crystal  space group  functional  result
TlBSe3  Cc  r2SCAN+rVV10  lattice thermal conductivity along the a axis at 300 K from the Boltzmann transport equation with r2SCAN 0.33 W/mK; phonon thermal conductivity along b at 300 K from r²SCAN Boltzmann transport calculations 0.21 W/mK; κ_L along c at 300 K (r2SCAN-BTE) 0.67 W/mK; Λ at κ_cum/κ_L = 0.5 (r2SCAN phonon BTE, 300 K) 2.3 nm; directionally averaged lattice thermal conductivity κ_l at 300 K for a monoisotopic composition (Peierls–Boltzmann equation, r2SCAN) 0.40 W/mK; four-phonon scattering fraction for heat-carrying modes at 300 K from the Boltzmann transport equation with r2SCAN 25.9 %
BaZn2O3  Immm  r2SCANh  calculated direct band gap 3.53 eV; crystallographic density D_x 6.63 g cm⁻³; formation energy ΔE_cp relative to the most competing phases 23 meV per atom
copper zinc indium sulfide (Cu2ZnIn2S5)  Cm  DFT-HSE06  formation energy per atom -0.69 eV/atom
BaC4O4  I4/mcm  the Bethe-Salpeter equation for an X-ray absorption spectrum (on r2SCAN's bands)  X-ray absorption cross section at the first maximum of the carbon K edge from the Bethe–Salpeter equation 5.80 Mb